Calculated properties

crystal & space group & system & functional & remark & result \\
\hline
ScPd7Ge2 & I4/mmm & (100) surface, 6.0 Å film & r2SCAN meta-GGA & - & mean NN distance 2.536 Å; geometric slab thickness excluding atomic radii 4.189 Å; shortest nearest-neighbor distance 2.450 Å \\
LaFeSi2(001) surface & Cmcm, no. 63 & 4.0 Å thin film & DFT (PBEsol) & - & mean NN distance 2.399 Å; geometric slab thickness excluding atomic radii 2.140 Å; shortest nearest-neighbor distance 2.282 Å \\
K2MnHgCl6(110) surface & P-1, no. 2 & 7.2 Å thin film & HSE06 hybrid DFT & not the ground state & mean NN distance 2.489 Å; geometric slab thickness excluding atomic radii 8.182 Å; shortest nearest-neighbor distance 2.295 Å \\
Ti5MoMn6 & - & (001) thin film, ~12 Å thick ({110} of the parent cubic lattice), outermost Ti replaced by Zr & DFT (PBEsol) & - & mean NN distance 2.518 Å; thickness d from the bottommost to the topmost atom 11.02 Å; d_NN between a substituted site and the rest of the film 2.579 Å \\
InGa5Te4S2 & Cm & sheet, 2 layers & r2SCAN+D3(BJ) & - & mean NN distance 2.484 Å; thickness d from the bottommost to the topmost atom 13.30 Å; average interlayer spacing 7.595 Å \\
Cu3Al4 & R3m & (11-20) surface, 4.1 Å film & r2SCAN meta-GGA & doubtful: the cells may differ in a second way, such as a distortion that only some of them made, so their differences needn't come from the stated change & mean NN distance 2.459 Å; geometric slab thickness excluding atomic radii 2.928 Å; shortest nearest-neighbor distance 2.351 Å \\
TiRh2 & - & (010) thin film, ~12 Å thick, outermost Ti replaced by Ta & DFT (PBEsol) & - & mean NN distance 2.624 Å; thickness d from the bottommost to the topmost atom 9.955 Å; d_NN between a substituted site and the rest of the film 2.587 Å \\
MgY3Ir2(101) surface & P4/mmm, no. 123 & 9.9 Å thin film & r2SCAN meta-GGA & - & mean NN distance 2.850 Å; geometric slab thickness excluding atomic radii 8.428 Å; shortest nearest-neighbor distance 2.642 Å \\